We ran DFT-HSE06 on the neutral V_Hf defect in Hf6NO (space group R-3, no. 148) (32-atom host supercell, chemical potentials taken from the elemental phases) (remark: doubtful: it includes the strain energy of another functional's geometry) and found that its ΔEf is 3.70 eV.
When Y8Ag2Ga(100) (space group C2/m, no. 12) (film 8.4 angstroms in thickness) is calculated with DFT (LDA), the average DOS within approximately ±0.2 eV of the Fermi level is 1.286 states/eV per atom.
When CaNb6Sn6 (space group P6/mmm, no. 191) is calculated with DFT-r2SCAN, the length of lattice vector a is 5.789 Å and the c-axis lattice parameter is 9.721 Å.
When MgScAu2(11-20) (space group P6_3/mmc, no. 194) (film 11.3 angstroms in thickness) is calculated with PET-OMAD-S (machine-learned potential), the surface formation energy is 1.20 J/m².
We ran PET-OMat-S+D3(BJ) (machine-learned potential) on the Li_Zn defect in CdHgZnS3 (space group P1, no. 1) (1 in every 4 substituted) and found that its substitution energy E_sub is -0.35 eV.
We ran DFT-PBEsol on NaLiMnI4 (space group I-4, no. 82) and found that its bulk modulus B is 6 GPa.
We ran DFT-r2SCAN on V substituting for Zn in Cu2ZnGeTe4 (space group I-42m) (1 in 5) (remark: doubtful: the moment doesn't fit the electron count, so bands are partly filled on this k-mesh) and found that its net μ_spin per cell is 2.25 Bohr magnetons and its largest on-site spin moment is 2.342 Bohr magnetons.
We ran r²SCAN+D3(BJ) on the P_O defect in double perovskite Sr2AlNbO6 (1 in every 24 substituted) and found that its net μ_spin per cell is 1 Bohr magnetons and its largest on-site spin moment is 0.351 Bohr magnetons.
When ordered ZnTe0.25S0.75 (space group P-43m, no. 215) is calculated with DFT-PBEsol (remark: doubtful), the direction-averaged optical dielectric constant is 6.939 and the static refractive index n(0) averaged over directions is 2.634.
When RaI4(100) (space group P-1, no. 2) (film 17.4 angstroms in thickness) is calculated with DFT-HSE06, the EA is 3.80 eV.
We ran HISS on the neutral V_Pd defect (next to 3 Au, 4 Pd and 5 Pt) in Pt3Pd4Au (space group C2/m, no. 12) (32-atom supercell) and found that its average DOS within approximately ±0.4 eV of the Fermi level is 0.897 states/eV per atom.
We ran DFT-r2SCAN on ordered Cd0.4Zn0.6S0.4Se0.6(100) (space group Imm2, no. 44) (film 4.0 angstroms in thickness) and found that its EA is 3.39 eV.
We ran r²SCAN+D3(BJ)-ATM on Ru6Al5P(001) (space group Immm, no. 71) (film 18.8 angstroms in thickness) and found that its average DOS within approximately ±0.2 eV of the Fermi level is 0.700 states/eV per atom.
When the (11-20) surface of NaGdSe2 (space group R-3m) (6.2 Å film) is calculated with HSEsol, the IP is 4.80 eV.
We ran DFT-r2SCAN on TlCdCrCl6(11-20) (space group P312, no. 149) (film 6.5 angstroms in thickness) and found that its EA is 5.52 eV.
When CaMgAuAl(110) (space group C2/m, no. 12) (film 8.1 angstroms in thickness) is calculated with DFT-HSE06, the vacuum work function is 3.92 eV.
When Pd substituting for Ni in VNi2Al (space group P4/mmm) (1 in 16) is calculated with DFT-PBEsol, the average DOS within approximately ±0.4 eV of the Fermi level is 0.883 states/eV per atom.
We ran DFT (LDA) on the (100) surface of CaCO3-IIIb (space group P-1) (8.7 Å film) (remark: doubtful: it includes the strain energy of another functional's geometry) and found that its surface formation energy is 0.56 J/m². Measurements on CaCO3 (R-3c) find a surface energy of 0.23 J/m² (single crystal, 298 K).
We ran DFT-PBEsol on a neutral Co-on-Hf antisite (next to 12 Co, 1 Fe and 3 Hf) in Hf3FeCo8 (space group R3m) (36-atom cell) and found that its mean outward relaxation of the nearest neighbours around the defect is -0.059 Å and its largest displacement of a host atom is 0.248 Å.
When Fe2Co3Ir7 (space group Cmmm, no. 65) is calculated with DFT-r2SCAN, the ν_VRH is 0.294, the longitudinal acoustic velocity (polycrystalline average) is 5.041 km/s, the polycrystalline shear wave velocity is 2.721 km/s and the Debye temperature (elastic) is 383.0 K.
We ran r²SCAN+rVV10 on Zr2CoNi(100) (space group P2_1/m, no. 11) (film 9.8 angstroms in thickness) and found that its surface formation energy is 1.83 J/m².
We ran rVV10 on the neutral H_i defect in VMo2NbSe8 (space group P-6m2, no. 187) (36-atom supercell) and found that its average DOS within approximately ±0.4 eV of the Fermi level is 0.346 states/eV per atom, its spin polarization around the Fermi energy is -2.19 %, its net μ_spin per cell is 1.491 Bohr magnetons and its largest on-site spin moment is 0.424 Bohr magnetons.
We ran DFT-PBEsol on FeRhPd (space group P4/nmm, no. 129) and found that its net magnetization is 1.02 Bohr magnetons per atom.
We ran DFT-PBEsol on the (11-20) surface of VMo2CrN4 (space group P-6m2) (5.5 Å film) and found that its surface formation energy is 2.86 J/m².
When a vanadium atom occupying a tantalum lattice site (site 2 of 2) in Ta4GaGeC2 (space group P-6m2, no. 187) (1 in every 16 substituted) is calculated with r²SCAN+rVV10, the average DOS within approximately ±0.4 eV of the Fermi level is 0.389 states/eV per atom.
When the N_O defect (site 1 of 2) in K2Zn3O4 (space group C2/c, no. 15) (1 in every 16 substituted) is calculated with DFT-PBEsol, the net μ_spin per cell is 1 Bohr magnetons and the largest on-site spin moment is 0.464 Bohr magnetons.
We ran DFT-r2SCAN on the Ag_Cu defect (site 3 of 3) in VPd6Cu5 (space group C2/m, no. 12) (1 in every 15 substituted) and found that its length of lattice vector a is 3.945 Å, its lattice constant b is 11.82 Å, its c-axis lattice parameter is 6.958 Å, its mean dopant–neighbour distance over the 12 closest atoms is 2.742 Å and its ΔV/V (per-atom volumes) is 1.295 %.
We ran DFT-PBEsol on the neutral V_Al defect in Pt2Pd5Al (space group Pbam, no. 55) (32-atom supercell) and found that its average DOS within approximately ±0.4 eV of the Fermi level is 1.131 states/eV per atom.
We ran DFT-HSE06 on Au6Ag2Ge(010) (space group Cmmm, no. 65) (film 14.1 angstroms in thickness) (remark: doubtful: it includes the strain energy of another functional's geometry) and found that its surface formation energy is 0.91 J/m².
We ran DFT-r2SCAN on the neutral V_Ta defect (11-fold site) in Ta5AlSi2 (space group I4/mcm, no. 140) (32-atom host supercell, chemical potentials taken from the elemental phases) and found that its ΔEf is 4.07 eV.
When ScZnVO4 (space group Imma, no. 74) is calculated with DFT-HSE06, the largest on-site spin moment is 1.838 Bohr magnetons.
We ran DFT-HSE06 on the Cu_Mg defect in K2Mg2AsBi (space group P4mm, no. 99) (1 in every 8 substituted) (remark: doubtful) and found that its net μ_spin per cell is 0.000 Bohr magnetons and its largest on-site spin moment is 0.000 Bohr magnetons.